Q: What does HSE06 give for bismuth(10-11) (P63/mmc) (7.7-Å-thick slab)?
A: The calculated band gap is 0.00 eV.
As measured, Bi (phase not stated) has a band gap of 0.8 eV (monolayer, planar honeycomb bonded to SiC(0001), topologically nontrivial gap).